| Crystal | Space group | System | Method | Remark | Isotropic hf interaction constant a of ⁶⁹Ga [MHz] | ⁶⁹Ga anisotropic hyperfine parameter b (A∥ = a + 2b) [MHz] |
|---|---|---|---|---|---|---|
| β-gallium oxide | - | vacancy on the Ga sublattice, charge +2, spin 3/2, on the Ga site with 4 O at a mean 1.84 Å, about C1 symmetry, nucleus: Ga with 6 O at 1.92 to 2.09 Å, 2.0 Å from the atom with the most spin | DD-PBE0 on HSE06 geometries | a lower, rearranged state exists; the state is in doubt; the ground state is unsure; the isotropic part lacks core polarization | -25.5 | -0.30 |
| gallium phosphide | - | vacancy on the P sublattice, charge -2, spin 1/2, about C2 symmetry, nucleus: Ga with 4 P at 2.37 to 2.39 Å, 4.26 Å from the atom with the most spin, mean of 2 alike | PBEsol on HSE06 geometries | this charge is never the stable one; the isotropic part lacks core polarization | 184 | 5.16 |
| zinc-blende GaAs | F-43m | interstitial H, charge 0, spin 1/2, about C3v symmetry, nucleus: Ga with 4 As at 2.43 to 2.46 Å, 6.8 Å from the atom with the most spin, mean of 3 alike | DD-PBE0 on HSE06 geometries | this charge is never the stable one; the isotropic part lacks core polarization | 70.0 | 1.79 |
| ordered Hf<sub>0.5</sub>Zr<sub>0.5</sub>O<sub>2</sub> | Pc | Ga atom occupying a Hf lattice site, polar orthorhombic phase, Hf and Zr in alternate (001) planes, charge 0, spin 1/2, about C1 symmetry, nucleus: Ga with 6 O at 1.98 to 2.05 Å, part of the defect, 2.03 Å from the atom with the most spin | DFT-HSE06 | a lower, rearranged state exists; the isotropic part lacks core polarization | -77.0 | 0.83 |
| IGZO | P2/m | vacancy on the Ga sublattice, Ga and Zn ordered in rows, charge 0, spin 1/2, about C1 symmetry, nucleus: Ga with 4 O at 1.78 to 1.89 Å, 4.01 Å from the atom with the most spin | r²SCAN on HSE06 geometries | the state is in doubt; the isotropic part lacks core polarization; in a test radical the isotropic part was over 25% off the all-electron value | -7.09 | 0.41 |
| gallium nitride | - | vacancy on the N sublattice, charge +2, spin 1/2, about C3v symmetry, nucleus: Ga with 3 N at 1.88 Å, 3.58 Å from the atom with the most spin | PBEsol on HSE06 geometries | this charge is never the stable one; rough, as it's sensitive to the k-mesh; the isotropic part lacks core polarization | 12.0 | 18.0 |
| bixbyite indium oxide | - | Ga atom occupying an In lattice site, charge +1, spin 1/2, on the In site with 6 O at a mean 2.18 Å, about C1 symmetry, nucleus: Ga with 6 O at 1.97 to 2.13 Å, part of the defect, 2.13 Å from the atom with the most spin | DD-PBE0 on HSE06 geometries | the isotropic part lacks core polarization | -45.2 | -0.67 |
| rutile titanium dioxide | - | Ga atom occupying a Ti lattice site, charge 0, spin 1/2, about C1 symmetry, nucleus: Ga with 6 O at 1.93 to 2.04 Å, part of the defect, 2.04 Å from the atom with the most spin | DFT-HSE06 | the isotropic part lacks core polarization | -54.1 | -0.77 |